crystal, case, functional, remark, result
gaseous AuCl(PF3), -, PBE0-D3(BJ), -, Au-Cl bond length (central atom to ligand) 2.233 angstrom; Au-P bond length (central atom to ligand) 2.162 angstrom; intrinsic atomic orbital charge on the central Au 0.38 e; Q_Bader of the central Au 0.19 e
intermediate species in the formation of MoH(O)(BH2O)Br2 from MoO2Br2 and BH3 by gas-phase addition, "singlet spin state, old bonds retained alongside the new", r2SCAN-D4//ωB97X-D3(BJ), not checked against measurements, 298 K enthalpy referenced to the isolated reactants -91.9 kJ mol⁻¹